Calculated properties

Within DD-r2SCAN, N on the C site complexed with a Si vacancy defect in 4H-silicon carbide [P6$_{3}$mc] (on the hexagonal site of C and the quasi-cubic site of Si, net spin 1 μB at charge -2 and 0 μB at charge -3) (remark: such values missed their lab check) is found to have a PL FWHM (0 K, hole capture, initial charge -3) of 0.40 eV.
Ti on the Hf site complexed with interstitial N in monoclinic hafnium oxide (net spin 1 μB at charge -2 and 0 μB at charge -3, in a metastable form at charge -2) was studied in DD-r2SCAN (remark: one charge is never the lowest (negative U); the same atoms are lower as another defect; such values missed their lab check), where its emission FWHM at 0 K for electron capture in charge state -2 equals 0.49 eV.
Within r2SCAN, Ge on the Si site complexed with P on the Si site in beta-silicon nitride (net spin 1 μB at charge 0 and 0 μB at charge -1, in a metastable form at charge -1) (remark: one charge is never the lowest (negative U); such values missed their lab check) is found to have a PL FWHM (0 K, hole capture, initial charge -1) of 0.64 eV.
A substitutional Au atom complexed with interstitial Mn in diamond cubic silicon (net spin 3 μB at charge +1 and 4 μB at charge 0) was studied in r2SCAN (remark: may be a broken-symmetry spin state; such values missed their lab check), where its emission FWHM at 0 K for electron capture in charge state +1 equals 0.05 eV and its PL FWHM (0 K, hole capture, initial charge 0) equals 0.09 eV.